Cu₃SbTe₄ (Pmm2), Amm2 order by DFT (PBEsol) → density 6.259 g/cm³, mean distance to the nearest neighbour 2.570 Å, lattice constant a 4.231 Å, lattice constant b 8.635 Å, lattice constant c 5.976 Å
CuAgC4N6 (Amm2), +2% biaxial strain in the (001) plane by HSE06 hybrid DFT → calculated smallest direct gap 3.829 eV
A15 Nb₃Si, +2.4% biaxial strain in the (111) plane, other dimensions held by DFT (PBEsol) → density of states within about 0.2 eV of the Fermi level 1.375 states/eV per atom, energy relative to the unstrained cell 23.13 meV/atom, mean in-plane stress, positive in tension 9.224 GPa
Au₈Ag (I4/mmm) by AM05 → density of states within about 0.2 eV of the Fermi level 0.270 states/eV per atom
PdGaF₆ (C2/m) by rev-vdW-DF2 (remark: doubtful: the average over energy may be far from the value at the Fermi level itself, and can even change the other way) → density of states within about 0.2 eV of the Fermi level 0.668 states/eV per atom
BeZn₃Se₄ (P4̄3m), +3% uniaxial strain along [001] by DFT-LDA → hole mass (harmonic mean over directions) 0.285 m_e
WTi₂S₆ (C2/m) by rev-vdW-DF2 → energy of formation -1.19 eV/atom
NbSn2 (P6422) by r2SCAN meta-GGA → energy of formation -0.08 eV/atom
Ca3SiO (Pnma), +0.5% biaxial strain in the (010) plane by DFT (PBEsol) → energy relative to the unstrained cell 0.344 meV/atom, mean in-plane stress, positive in tension 0.689 GPa
HfNb₂TiO₈ (P2/m) by r2SCAN meta-GGA → density of states within about 0.4 eV of the Fermi level 0.334 states/eV per atom, spin polarisation near the Fermi level 70.14 %, largest spin moment on one atom 0.640 μB
wurtzite GaP (P6₃mc) by DFT-LDA → mean electron mass 0.17 m_e; vs experiment: GaP (F-43m): electron mass = 0.35 m_e (298 K)
WNi₇ (Fm3̄m) by HSE06 hybrid DFT (remark: doubtful: it includes the strain energy of another functional's geometry) → energy of formation 0.17 eV/atom